First-principles data

* In$_2$TaNbO$_8$ [P2, #3]: DFT (r2SCAN) static dielectric constant 18.3